At the a mean-field microkinetic model on RPBE//rev-vdW-DF2 (worse than guessing on published processes) level, the IrH(CO)4/O2 thermal ALD process for Ir on Ir(111) (doses: 10 Pa for 2 s then 100 Pa for 10 s, with 5 s purges) (remark: this model missed its lab check; the model has no sink for the precursor's carbon, so any that stays limits growth; unlimited, CVD-like growth from an endless supply of gas) shows a net Ir growth per cycle (200 °C) of 760 atoms/nm², a net Ir growth per cycle (300 °C) of 110000 atoms/nm² and a net Ir growth per cycle (400 °C) of 67000 atoms/nm². At the a mean-field microkinetic model on RPBE//rev-vdW-DF2 (worse than guessing on published processes) level, the IrCl3–purge–SiH4–purge–H2–purge sequence for thermal ALD of IrSi on the Si-terminated IrSi(011) substrate (lattice constants b < a < c) (doses: 10 Pa for 2 s then 100 Pa for 10 s then 100 Pa for 10 s, with 5 s purges) (remark: this model missed its lab check; growth from the precursor alone may be false; some by-products' volatility is assumed; saturation is unsure, as dense layers rebuild the surface; unlimited, CVD-like growth from an endless supply of gas, off the film's composition) shows a net Ir growth per cycle (100 °C) of 0.61 atoms/nm², a net Si growth per cycle (100 °C) of 0.00 atoms/nm², a net Ir growth per cycle (200 °C) of 170 atoms/nm², a net Si growth per cycle (200 °C) of 29 atoms/nm², a net Ir growth per cycle (300 °C) of 9400 atoms/nm² and a net Si growth per cycle (300 °C) of 620 atoms/nm².